DFT results

Within HISS, the (100) facet of CaAg2GaS4 [I-42m] (t_film = 10.2 Å) is found to have a work function φ of 6.94 eV.